Calculated properties

| Compound | Symmetry | Case | Theory | Tensile stress (true) at 1% extension [GPa] | Tensile stress (true) at 2.5% extension [GPa] | Tensile stress (true) at 5% extension [GPa] | Tensile stress (true) at 7.5% extension [GPa] | Tensile stress (true) at 10% extension [GPa] | Tensile stress (true) at 12.5% extension [GPa] |
|---|---|---|---|---|---|---|---|---|---|
| ZnO | P63mc | wurtzite structure, in tension along [2-1-13], other stresses relaxed | r2SCAN | 1.18 | 2.95 | 5.97 | 9.03 | 12.1 | 15.0 |